Computed values

| compound | space group | case | theory | largest principal refractive index in the long-wavelength limit | Wemple–DiDomenico oscillator energy [eV] |
|---|---|---|---|---|---|
| Sr₅Ta₄O₁₅ | P3̄m1 | - | r2SCAN with the gap of HSE06, with independent particles | 2.05 | 9.2 |
| In₂TeS₄ | I4/m | gap: own | r2SCAN, with independent particles | 2.93 | 4.1 |
| K₂CN₂ (dipotassium cyanamide) | C2/m | - | r2SCAN+rVV10 with the gap of HSE06, with independent particles | 1.98 | 8.0 |
| BaAg₂Te₂ | Pnma | gap: G0W0 | r2SCAN with the gap of G0W0 from r2SCAN, with independent particles | 2.99 | 3.8 |
| Y4Ti3SnO14 | R-3m | - | r2SCAN with the gap of HSE06, with independent particles | 2.11 | 8.5 |
| MgCdZn₂Te₄ | I4̄ | - | r2SCAN with the gap of HSE06, with independent particles | 2.59 | 4.9 |
| ilmenite-type zinc metatitanate | R3̄ | - | r2SCAN with the gap of HSE06, with independent particles | 2.24 | 8.1 |
| BaZr(BO₃)₂ (barium zirconium borate) | R3̄c | gap: G0W0 | r2SCAN with the gap of G0W0 from r2SCAN, with independent particles | 1.74 | 12.6 |
| Sr2CaTi3O9 | P4/mmm | - | r2SCAN with the gap of HSE06, with independent particles | 2.22 | 7.3 |
| PbTi₂SnO₆ | P4/mmm | - | r2SCAN with the gap of HSE06, with independent particles | 2.68 | 6.0 |
| YSb₃Se₆ | P2₁/m | - | r2SCAN+rVV10 with the gap of HSE06, with independent particles | 4.13 | 2.7 |
| Ag₂ZnSiTe₄ | I4̄ | - | r2SCAN with the gap of HSE06, with independent particles | 2.94 | 3.9 |